Computed values

[LDA on r²SCAN+rVV10 geometries] free-standing (001) slab of polar orthorhombic (Pca21) Hf₀.₅Zr₀.₅O₂ with 6 cation layers, polar axis c, Hf and Zr in alternate planes, with 1 HF taken up on each face per 26 Å² cell, faces named by its polarization as cut (remark: not checked against measurements; the film left that phase as it relaxed, and what it became depends on the search): surface excess energy per unit area relative to the parent crystal and gaseous HF at 0 K, averaged over both sides = 0.339 J/m^2, formation energy relative to monoclinic P21/c bulk and gas-phase HF at 0 K = 137.2 meV per cation
[HSE06 on r²SCAN+rVV10 geometries] slab model of the tetragonal HfO₂ (110) surface (P42/nmc, free-standing, 6 cation layers), indexed on a 3.6 × 3.6 × 5.2 Å cell, with 1 × (O replaced by NH) on each face per 26 Å² cell (remark: not checked against measurements; the film left that phase as it relaxed, and what it became depends on the search): slab excess energy over the bulk crystal and isolated NH₃ and H₂O at 0 K, divided by the combined area of both faces = 1.873 J/m^2, E_rel w.r.t. bulk monoclinic P21/c, NH₃(g) and H₂O(g) at 0 K = 661.2 meV per cation
[r²SCAN+rVV10] free-standing (101) slab of polar orthorhombic (Pca21) ZrO₂ with 8 cation layers, polar axis c, with 3 NH3 taken up on each face per 37 Å² cell (remark: not checked against measurements; includes the effect of the field from its faces' net charge; it may have no barrier to the lower form; only metastable): surface excess energy per unit area relative to the parent crystal and gaseous NH₃ at 0 K, averaged over both sides = 0.652 J/m^2, formation energy relative to monoclinic P21/c bulk and gas-phase NH₃ at 0 K = 223.4 meV per cation, average adsorption energy E_ads per NH₃ molecule, referenced to the clean slab (negative if favourable) = -1.150 eV, excess energy over the most stable geometry identified for the same slab = 53 meV per cation